First-principles data

Nb in Im-3m, sheared along [11-1] on (123), cell otherwise free to relax | r2SCAN meta-GGA | Nb–Nb distance for the most elongated Nb–Nb neighbor pair under 0% shear strain: 2.861 angstrom | Nb–Nb distance for the most elongated Nb–Nb neighbor pair under 1.4% shear strain: 2.887 angstrom